DFT results

Compound, System, Functional, Density of states within about 0.2 eV of the Fermi energy [states/eV per atom], Average v_F [10⁵ m/s], Strain-induced change in total energy [meV atom⁻¹], Stress along the uniaxial loading direction (positive for tension) [GPa]
beta-WB, +0.5% [001] uniaxial strain, DFT (PBEsol), 0.392, 6.725, 0.336, 2.065